DFT results

According to r²SCAN shifted to the HSE06 gap, Pd2KO3 (space group #166) has a refractive index extrapolated to infinite wavelength of 2.28, an optical dielectric constant of 5.20, a n at 589 nm of 2.58, a long-wavelength Δn of 0.465, a birefringence (λ = 589 nm) of 0.734 and a lowest photon energy with direct absorption coefficient α_dir ≥ 1 μm⁻¹ of 2.11 eV. At the DFT-r2SCAN level, AlTlRb2F6 (space group #225) shows a calculated minimum vertical band gap in the presence of SOC of 5.56 eV. At the DFT-r2SCAN level, ordered Hf0.25Ti0.75In (space group #51) shows a formation energy from the elements of -0.24 eV per atom. According to DFT-r2SCAN, GaHfGe (space group #63) has a shortest Ga–Ga distance of 2.68 Å and a nearest-neighbour bond length d(Hf–Ge) of 2.72 Å. According to r²SCAN+rVV10 shifted to the HSE06 gap, C3H3N3O2 (space group P21/c) has an index of refraction at 589 nm for light polarized 27° from the c-axis of 1.49, a refractive index for 589 nm light polarised at an angle of 53° to the a-axis of 2.09 and a b-axis refractive index at 589 nm of 2.18. According to DFT-r2SCAN, Rh3Ca4H12 (space group #229) has a real relative permittivity (n² − k²) at 633 nm of -2.9 and an imaginary part of the relative permittivity at 633 nm of 0.91. At the r²SCAN+rVV10 level, AuY2KTe4 (space group #63) shows an EFG Vzz (K) of -0.58 ×10²¹ V/m², a K-site field-gradient asymmetry parameter of 0.10, a magnitude of e²qQ/h at the K site of 0.852 MHz, a K NQR frequency ν_NQR (highest line) of 0.427 MHz, an EFG Vzz (Y) of 1.55 ×10²¹ V/m² and an Y-site field-gradient asymmetry parameter of 0.13. At the DFT-r2SCAN level, LaScCo4B4 (space group P4/mmm) shows an ε2 at 0.5 eV excluding the intraband (Drude) term of 40, an ε2 at 0.75 eV excluding the intraband (Drude) term of 59, an ε2 at 1 eV excluding the intraband (Drude) term of 45, an ε2 at 1.25 eV excluding the intraband (Drude) term of 28, an ε2 at 1.5 eV excluding the intraband (Drude) term of 22 and an ε2 at 2 eV excluding the intraband (Drude) term of 20. At the DFT-r2SCAN level, Ni4BaAs2 (space group #65) shows a real relative permittivity (n² − k²) at 633 nm of -3.5 and an imaginary part of the relative permittivity at 633 nm of 16. At the r²SCAN+U level, PuCrRbO6 (space group #4) shows a mean Rb Bader volume of 27.4 Å^3, a mean Cr Bader volume of 7.1 Å^3, a mean Pu Bader volume of 16.3 Å^3 and a mean O Bader volume of 17.2 Å^3. At the DFT-r2SCAN level, RhSc3C4 (space group #12) shows an elastic stiffness constant C46 of -7.9 GPa. According to DFT-r2SCAN, Ni9WSc2 (space group #123) has an elastic stiffness constant C11 of 283 GPa, an elastic stiffness constant C12 of 141 GPa, an elastic stiffness constant C13 of 144 GPa, an elastic stiffness constant C33 of 275 GPa, an elastic stiffness constant C44 of 115 GPa and an elastic stiffness constant C66 of 107 GPa. According to DFT-r2SCAN, Ba2PN3 (space group #63) has an energy above hull (E_hull) of 99 meV/atom, a cohesive energy of 4.65 eV per atom and a theoretical density of 5.57 g/cm^3. According to DFT-r2SCAN, IrMoTaTi (space group #216) has a volume of 15.7 Å^3/atom. According to DFT-r2SCAN, NbRhO4 (space group #65) has a shear modulus G of 74.2 GPa, a Young modulus of 202 GPa, a ν of 0.36, a theoretical density of 6.45 g/cm^3, a bulk modulus −V(∂P/∂V) of 244 GPa and an elastic anisotropy index Aᵁ of 12. At the DFT-r2SCAN level, Ni3Co3Nb2 (space group #47) shows a saturation magnetic polarisation Js of 0.089 T and a spin polarization P at the Fermi energy of -89 %. According to DFT-HSE06, Na6CoCl8 (space group R-3m) has a calculated smallest direct gap of 4.62 eV. According to DFT-r2SCAN, Sn5AuP4 (space group #139) has a real relative permittivity (n² − k²) at 633 nm of -15 and an imaginary part of the relative permittivity at 633 nm of 32. At the DFT-r2SCAN level, InMg16La2 (space group #160) shows a shortest Mg–Mg distance of 2.95 Å, a nearest-neighbour bond length d(Mg–In) of 2.97 Å, a nearest-neighbour bond length d(La–In) of 3.45 Å and a nearest-neighbour bond length d(La–Mg) of 3.59 Å. According to r²SCAN+U, WCoMg2O6 (space group #146) has a ratio of bulk modulus to shear modulus of 2.21, a longitudinal sound velocity vL of 6.39 km/s, a shear-wave speed cs of 3.39 km/s, a Debye sound velocity vD of 3.79 km/s, a Debye temperature of 514 K and a minimum phonon thermal conductivity of 1.5 W/(m·K). At the DFT-r2SCAN level, PtIrTi2 (space group #123) shows a DOS at the Fermi level (SOC included) of 0.76 per eV per atom and a cohesive energy Ec including the spin-orbit interaction of 6.15 eV per atom. According to DFT-r2SCAN, SrSc2Ir9 (space group R-3m) has an ε2 at 0.5 eV excluding the intraband (Drude) term of 108, an ε2 at 0.75 eV excluding the intraband (Drude) term of 64, an ε2 at 1 eV excluding the intraband (Drude) term of 61, an ε2 at 1.25 eV excluding the intraband (Drude) term of 53, an ε2 at 1.5 eV excluding the intraband (Drude) term of 44 and an ε2 at 2 eV excluding the intraband (Drude) term of 30. According to r²SCAN with spin–orbit coupling, MoLi4O5 (space group #2) has a spin-orbit-induced spin splitting in the valence band of 0.00 meV, a valence-band linear Rashba/Dresselhaus spin-splitting coefficient of 0.00 eV Å, a spin splitting ΔCB of 0.00 meV and a spin-splitting parameter α of the conduction band of 0.00 eV Å. According to r²SCAN+rVV10 shifted to the HSE06 gap, C18H6Mn3O12 (space group P21/c) has a refractive index extrapolated to infinite wavelength of 1.84, an optical dielectric constant of 3.38, a n at 589 nm of 1.89, a long-wavelength Δn of 0.300, a birefringence (λ = 589 nm) of 0.337 and an Abbe value of 24.